First-principles data

lone Ti ad-atom on Pt(100) | r²SCAN+rVV10 (remark: this method missed its lab check on metal adatoms; one such structure, met by chance) | adsorption energy from the free atom, once it has entered or rearranged the surface -7.821 eV